monoclinic AlIn₃PAs₃ (space group No. 8) by AM05 (remark: doubtful: it includes the strain energy of another functional's geometry) → energy of mixing from In4PAs3 and Al4PAs3 in the C2/m structure 14.61 meV/atom